Computed values

ordered Mg$_{0.5}$Hg$_{0.25}$Zn$_{0.25}$Se$_{0.25}$S$_{0.75}$ (Cm, No. 8)
functional: PET-OMat-S (machine-learned potential)
transverse speed of sound in a polycrystal: 2.194 km/s
elastic Debye temperature: 253.7 K

Pd2PtCu2 (Pm)
functional: PET-OMat-S (machine-learned potential)
transverse speed of sound in a polycrystal: 2.157 km/s
elastic Debye temperature: 298.5 K

Y$_{3}$Sc$_{2}$InN$_{6}$ (yttrium scandium indium nitride) (C2/m, No. 12)
functional: PBEsol
transverse speed of sound in a polycrystal: 4.483 km/s
elastic Debye temperature: 628.0 K

ordered AgInTe$_{1.5}$S$_{0.5}$ (C2, No. 5)
functional: PET-MAD-S 1.6 (machine-learned potential)
transverse speed of sound in a polycrystal: 1.507 km/s
elastic Debye temperature: 160.2 K

SrCaGeO$_{4}$ (Cmcm, No. 63)
functional: rigid-ion Morse (force field)
transverse speed of sound in a polycrystal: 3.707 km/s
elastic Debye temperature: 531.4 K

ordered Cs$_{0.75}$Rb$_{0.25}$SrSb (I4mm, No. 107)
functional: r2SCAN
transverse speed of sound in a polycrystal: 1.363 km/s
elastic Debye temperature: 125.0 K

Cu-Zn-Al-Ga compound Cu$_{2}$ZnAlGa (Fmm2, No. 42)
functional: SevenNet-l3i5 (machine-learned potential)
transverse speed of sound in a polycrystal: 1.906 km/s
elastic Debye temperature: 260.6 K

Fe-Rh-Cu compound Fe$_{2}$Rh$_{3}$Cu (P$\bar{3}$m1, No. 164)
functional: PBEsol
transverse speed of sound in a polycrystal: 2.565 km/s
elastic Debye temperature: 367.5 K

W6Mo3Cr3C2N10 (Cm)
functional: PET-OMat-S (machine-learned potential)
transverse speed of sound in a polycrystal: 4.103 km/s
elastic Debye temperature: 635.2 K

V$_{6}$BC$_{3}$ (C2/m, No. 12)
functional: MACE-MPA-0 (machine-learned potential)
transverse speed of sound in a polycrystal: 4.188 km/s
elastic Debye temperature: 650.4 K

Ti-Fe-Al compound TiFe$_{3}$Al$_{2}$ (P4/mmm, No. 123)
functional: PBEsol
transverse speed of sound in a polycrystal: 4.125 km/s
elastic Debye temperature: 599.3 K

BaSr$_{2}$In$_{3}$Sn$_{3}$H$_{3}$ (R3, No. 146)
functional: PET-OMAD-S (machine-learned potential)
transverse speed of sound in a polycrystal: 1.859 km/s
elastic Debye temperature: 212.2 K